First-principles data

At the PBEsol+DMFT level, neutral v_Si in Fe6GeSi (P4/mmm) (32-atom supercell) shows a maximum PM-phase persistent d-shell moment of 1.912 Bohr magnetons and a largest unscreened (instantaneous) d-shell local moment of 2.389 Bohr magnetons. At the PBEsol level, the (101) surface of CaPd4Sn2 (I4/mcm) (11.6 Å film) shows a WF of 4.18 eV.